Calculated properties

Crystal	Symmetry	System	Method	Remark	Result
monoclinic (P21/c) HfO2 with Sn on 3.12% of the cation sites and uncompensated vacancies on 3.12% of the O sites	-	stress-free, one quasi-random Hf31SnO62 cell	HSE06 on r2SCAN+rVV10 geometries	not checked against measurements	relative energy (polar Pca2_1 phase = 0) -73.1 meV per formula unit
bixbyite indium oxide	-	nickel incorporated on the indium sublattice (Ni_In), charge -1, spin 1, on the In site with 6 O at a mean 2.18 Å, about S6 symmetry, nucleus: In with 6 O at 2.15 to 2.23 Å, 3.3 Å from the atom with the most spin, mean of 6 alike	r2SCAN on HSE06 geometries	-	quadrupolar coupling constant C_Q of ¹¹⁵In -94.8 MHz; atomic spin population (Voronoi partitioning) 0.000 electrons
wurtzite ZnO doped with Mg (50% of all cation sites), with the dopants restricted to alternating c-planes	-	monodomain state, Zn24Mg24O48 cell at its equilibrium lattice parameters	r2SCAN	the same calculation in r2SCAN+rVV10 missed its lab check	piezoelectric strain coefficient d33 16.0 pm/V; piezoelectric strain coefficient d31 -6.9 pm/V; piezoelectric strain coefficient d15 -9.3 pm/V; d33,f (clamped film, along c) 8.24 pm/V
InGaZnO4 with an amorphous structure	-	In atom (bonded to 5 O; 3.99 Å from the defect) at interstitial H (charge +1; as a hydroxyl; nearest metals Ga at 2.4 Å, Zn at 2.4 Å, Zn at 2.5 Å, Zn at 2.8 Å and Ga at 2.9 Å)	r2SCAN	such values missed their lab check, which had only other elements; a learned potential made the glass; the sign means little, as η is near 1	¹¹⁵In quadrupolar coupling constant C_Q -76 MHz; η (EFG) 0.95
Hf-doped rocksalt GaN with Hf on 18.8% of cation sites and charge-compensating cation vacancies on 6.25%	-	zero stress, one Ga36Hf9N48 special quasirandom structure (SQS)	LDA	the same calculation in r2SCAN+rVV10 missed its lab check	ΔE relative to wurtzite 393.3 meV per formula unit
substrate-free Hf0.5Zr0.5O2 film 8 cation layers thick, cut parallel to the (-101) plane of the monoclinic P21/c crystal	-	ordered in alternate Hf and Zr planes, surface peroxide formed by adding 1 O per face to a 35 Å² cell	one-shot HSE06 on r2SCAN+rVV10 orbitals and geometries	not checked against measurements	specific surface energy (mean of both faces, relative to the crystal and free O2 at 0 K) 1.49 J/m²; relative energy (references: bulk monoclinic P21/c and free O2, 0 K) 406.9 meV per cation; adsorption energy per O atom as peroxide, relative to the bare film and O2 (negative if favorable) 0.163 eV; IE shift vs. bare film (from bulk E_v, avg. of both faces) 0.99 eV
gaseous C2F3Cl⁻	-	doublet, anion of: chlorotrifluoroethylene	ωB97X-D3(BJ)	-	minimum C-F bond length 1.339 angstrom; longest C-F bond 1.358 angstrom; C–C interatomic distance 1.317 angstrom; C–Cl bond length 2.419 angstrom
sapphire (alumina)	-	phosphorus incorporated on the oxygen sublattice (P_O), charge state +1	r2SCAN	-	Q_O (Bader, single atom at r = 1.8 Å from the defect centre) -1.57 e; Q_Al (Bader, single atom at r = 2.1 Å from the defect centre) 2.46 e; Al Bader charge (mean of 2 atoms, 2.2 Å from defect centre) 2.46 e; Q_Al (Bader, single atom at r = 2.3 Å from the defect centre) 2.48 e; Q_O (Bader, single atom at r = 2.6 Å from the defect centre) -1.66 e; O Bader charge (mean of 3 atoms, 2.7 Å from defect centre) -1.66 e
titanium aluminum nitride TiAlN2	#141	tungsten incorporated on the titanium sublattice (W_Ti), alloy with an ordered atomic arrangement	r2SCAN	-	QTAIM atomic charge q(W) 1.74 e; local magnetic moment on W 0.0 μ_B; defect relaxation volume 1.3 Å^3; shortest W-N interatomic distance 2.11 angstrom
a free-standing (111) film of 5 cation layers cut from monoclinic (P21/c) ZrO2	-	with 4 × (O added as a peroxide) on each face per 49 Å² cell	r2SCAN+rVV10	not checked against measurements; the k-mesh can miss a band edge	χ (bulk CBM, two-surface average) 4.26 eV
gaseous Mo(NtBu)H2	-	name: (tert-butylimido)dihydridomolybdenum	r2SCAN-D4//ωB97X-D3(BJ)	not checked against measurements	ionisation energy (vertical) 8.15 eV; adiabatic ionization potential 6.66 eV; VEA 0.67 eV; electron affinity (adiabatic) 1.10 eV; anion vertical electron detachment energy (VEDE) 1.72 eV
gas-phase dissociative ionization e⁻ + SiBr(NMe2)2 → SiBr(NMe2)⁺ + NMe2 + 2 e⁻	-	-	r2SCAN-D4//ωB97X-D3(BJ)	not checked against measurements	thermodynamic energy threshold E_thr at 0 K 10.18 eV
outward H diffusion step at the RhAl(110) surface terminated by Al and Rh	-	8 H adatoms per cell (10.6 nm⁻²), the most weakly bound one resurfacing from its preferred site at most 2.15 Å deep to its preferred surface site while the rest remain adsorbed	RPBE on rescaled rev-vdW-DF2 geometries	not checked against measurements	ZPE-uncorrected overall barrier 0.04 eV
barium palladium silicide BaPdSi	#198	r²SCAN geometry	LAK	-	ρλ at constant λ 46.4 ×10⁻¹⁶ Ω m²
aqueous oxidation of the Si-As bond of Si(OH)3-AsH2 (a cluster model of arsenic-doped silicon) by H2O2	-	extra explicit H2O: 3, etchant: 1 mol/L, reaction type: multistep oxidation	ωB97M-V/C-PCM//B3LYP-D4	this method missed its lab check; in ωB97M-V/SMD it lies below a neighboring minimum, so is no barrier from that side	first transition-state free energy with respect to infinitely separated reactants (silicon–oxygen bond formation and hydrogen transfer, 25 °C) 72.0 kJ mol⁻¹; Gibbs energy ΔG of transition state 2 (transfer of hydrogen) relative to the infinitely separated reactants at 25 °C 71.9 kJ mol⁻¹
α-cristobalite SiO2(101) with 4.9 single silanols per nm²	-	C atom (bonded to 3 H and C; 1.4 Å above the adsorbate-free surface's top heavy atom; one of 2 alike) of intact adsorbed InEt3, coverage 0.61 per nm²	r2SCAN+rVV10	-	shortest C-H bond distance 1.09 angstrom; longest C–H bond length 1.10 angstrom; length of the C–C bond 1.53 angstrom
dissociation of adsorbed SiCl(CH3)2 into adsorbed Si(CH3)2 and Cl on Ir(111)	-	-	harmonic transition-state theory on RPBE//rev-vdW-DF2	-	log₁₀ of the forward rate constant k_f (s⁻¹) at 200 °C 7.3; log₁₀ of the forward rate constant k_f (s⁻¹) at 300 °C 8.2; log₁₀ of the forward rate constant k_f (s⁻¹) at 400 °C 8.9; log10 k_b (s⁻¹ per site, unit coverages) at 300 °C 7.7
atomic Ni adsorbed on Al/Ni-terminated NiAl(110) precovered with 2.1 I per nm²	-	A = 0.94 nm²	r2SCAN+rVV10//rev-vdW-DF2	the same calculation in rev-vdW-DF2 missed its lab check on clean surfaces	E_f vs. bulk Ni 0.84 eV; adsorption energy penalty vs. the clean surface (positive = weaker binding) -0.36 eV
protonation of adsorbed acac by NH3* to form Hacac* and NH2* on Pt(111)	-	Hacac: acetylacetone (enol), acac: acetylacetonate	harmonic transition-state theory on r2SCAN+rVV10//rev-vdW-DF2	the same calculation in rev-vdW-DF2 missed its lab check on barriers; the barrier may be too low, as DFT didn't follow the whole path	lg(k_f/s⁻¹) at 200 °C, site-normalised, unit coverages 2.0; lg(k_f/s⁻¹) at 300 °C, site-normalised, unit coverages 3.7; lg(k_f/s⁻¹) at 400 °C, site-normalised, unit coverages 5.0; log10 k_b (s⁻¹ per site, unit coverages) at 300 °C 7.4
interstitial N at the (112)[1-10] symmetric tilt grain boundary in C11b MoSi2	-	solute concentration per unit boundary area: 4.89 nm⁻²	r2SCAN	the solute changed the boundary's structure	nearest-neighbor N-Si distance (shortest) 1.71 angstrom; Bader charge on the nitrogen solute -2.34 e; GB expansion along the plane normal, referenced to the clean GB 0.68 angstrom
paratellurite (tellurium dioxide)	-	sodium incorporated on the tellurium sublattice (Na_Te)	r2SCAN	-	unpaired-electron count n_unp at a net charge of -2 1; unpaired-electron count n_unp at a net charge of -3 0.0
an adlayer of C6H6 on Si-terminated TiSi(210) (axes b < c < a)	-	0.97 nm² cell	RPBE//rev-vdW-DF2	not checked against measurements	ΔE_ads per adsorbate (mean, 1.0 nm^-2, negative = exothermic) 0.21 eV; ΔE_ads per adsorbate (mean, 2.1 nm^-2, negative = exothermic) 0.27 eV; ΔE_ads per adsorbate (mean, 3.1 nm^-2, negative = exothermic) 0.30 eV; ΔE_ads per adsorbate (mean, 4.1 nm^-2, negative = exothermic) 0.32 eV
zinc oxide	-	lithium–tin complex (Li_Zn–Sn_Zn), charge +1, atom: Sn with 5 O at 1.97 to 2.15 Å, part of the defect	r2SCAN ΔSCF	such values missed their lab check, which had only other elements	Sn 3d core-level binding energy shift relative to substitutional Sn on the Zn site in charge state +2 -0.99 eV; Sn 3d initial-state CLS vs. Sn_Zn (q = +2) -1.08 eV; final-state component of the Sn 3d CLS (vs. Sn_Zn with q = +2) 0.09 eV
fcc Al(111) / C54 TiSi2(001) junction	-	listed from the bottom up, matched at 3:1 surface cells, strained by up to 1.5%, close-packed rows parallel, with a the shortest axis and c the longest	LAK + Landauer transport	the same calculation in r2SCAN missed its lab check on sharp joins of pure metals; an idealized interface	AR 1.47 fΩ m²; mean reflection coefficient for electrons arriving from the bottom Al layer 74.3 %; average reflection probability of electrons arriving from the overlying TiSi2 31.2 %; Landauer conductance per unit area 0.3599 ×10¹⁵ S/m²
gallium nitride	-	rhodium incorporated on the gallium sublattice (Rh_Ga), total magnetic moment 1 μB for q = +1 and 2 μB for q = 0	HISS	such values missed their lab check	Franck–Condon energy E_FC in final charge state +1, from the ground-state geometry of initial charge state 0 0.66 eV; Huang–Rhys factor in charge state +1, starting from the geometry of charge state 0 11; 1D effective phonon energy ħΩ, charge +1, +1/0 CCD 52 meV; Franck–Condon energy E_FC in final charge state 0, from the ground-state geometry of initial charge state +1 0.71 eV; Huang–Rhys factor in charge state 0, starting from the geometry of charge state +1 13; 1D effective phonon energy ħΩ, charge 0, +1/0 CCD 51 meV
amorphous ternary oxide containing gallium and zinc in a mole ratio of 1 to 5	-	O atom (bonded to 1 Ga and 2 Zn at 1.85 to 1.93 Å), pristine, quenched model 2	LAK on r2SCAN geometries	such values missed their lab check; a learned potential made the glass	¹⁷O C_Q 3.32 MHz
gaseous PCl2(NEtMe)	-	name: dichloro(ethylmethylamino)phosphine	PBE0-D3(BJ)//ωB97X-D3(BJ)	not checked against measurements	ionisation energy (vertical) 9.06 eV; electron affinity (adiabatic) 0.84 eV; anion vertical electron detachment energy (VEDE) 3.07 eV
amorphous ternary oxide containing indium and gallium in a mole ratio of 1 to 5	-	In atom (bonded to 5 O; 3.57 Å from the defect) at an O vacancy holding one H (charge +1; as H on metal; the missing O was bonded to 1 In and 3 Ga; nearest metals Ga at 2.0 Å, In at 2.3 Å, Ga at 2.4 Å, Ga at 2.9 Å and In at 3.6 Å)	r2SCAN	not checked against measurements; a learned potential made the glass; without the cell's charged background, about 0.2 eV higher per unit of positive charge; with the core hole its sign may differ	initial-state contribution to the In 1s binding energy shift from the average over In atoms in the defect-free film 0.46 eV; initial-state chemical shift of the In 1s XPS binding energy from the same atom's defect-free value 0.04 eV
(010)-oriented 180° domain boundary in polar orthorhombic Zr0.875Ti0.125O2, space group Pca2_1	-	tetragonal mode unchanged in sign across the wall, no offset between polar layers, one random occupation of a 216-site cell	LDA on r2SCAN+rVV10 geometries	not checked against measurements; the walls aren't all flat	areal energy density of the domain wall 254 mJ/m²
silicon	-	iron–hydrogen complex (Fe_i–H_i), charge +2, Cs symmetry, local vibrational mode: the only one found about its light atoms, an asymmetric Si-H-Si stretch	RPBE at r2SCAN's lattice	further local modes may be missing; rough, as the stretch pulls hard on its neighbours	harmonic mode frequency ω (64-site supercell, Brillouin zone sampled at one point) 1985 1/cm
zincblende SiGe	-	yttrium incorporated on the silicon sublattice (Y_Si), chemically ordered alloy, total spin moment of 0 μ_B in the +1 charge state and 1 μ_B in the 0 charge state	r2SCAN	such energies were too low in their lab check	vertical luminescence energy for conduction-band electron capture, initial defect charge +1 0.61 eV; vertical optical transition energy for hole ionization at q = +1 0.16 eV
amorphous Si3N4 with 4.3 NH2 and 4.3 NH per nm²	-	reaction N-H* + Ru(tmm)(CO)3 → N-Ru(CO)3(tmm·H)* (Ru(tmm)(CO)3 = tricarbonyl(trimethylenemethane)ruthenium) at a full inhibitor layer of HCOOH (bound by HCOOH + NH2* → CHO2* + NH3; 4.3 per nm²), 1.16 nm² cell, gas at 10 Pa	transition-state theory on r2SCAN+rVV10	not checked against measurements; from a constrained structure, not a true saddle; its edge-sharing tetrahedra may be unusually reactive; one patch of a glass that a learned potential made; the product can fall back, so it assumes a further step that takes 1 s; the slab has a lower form; the true top may be higher; with estimated vibrations	log10 of the net rate per site in s⁻¹ at 150 °C, ignoring competing reactions -12.2; log10 of the net rate per site in s⁻¹ at 250 °C, ignoring competing reactions -12.5; log10 of the net rate per site in s⁻¹ at 350 °C, ignoring competing reactions -12.6